Simulation summary

fluorinated α-Al2O3(1-102), with 8.2 terminal F and 8.2 bridging F per nm², etch step *AlF3 + *O + HF(g) + HF(g) → *AlF3-F + *O-H + HF(g) (HF splitting its H-F bond over AlF3 and O, with a second HF as the proton's relay), 1.22 nm² slab cell by r2SCAN+rVV10 (remark: the surface is metastable, as it has a lower form) -> bond length of the newly formed Al–F bond in the product state 1.82 angstrom, bond length of the newly formed O–H bond in the product state 1.00 angstrom